| Formula | Symmetry | Theory | CBM effective mass [m₀] |
|---|---|---|---|
| GeBi2Sb2I2 | R-3m | rev-vdW-DF2 | 0.09 |